DFT results

trigonal SnSi3 (P3m1, trigonal), neutral Si_i, 48-atom cell; r2SCAN+SOC; density of states within about 0.4 eV of the Fermi level 0.096 states/eV per atom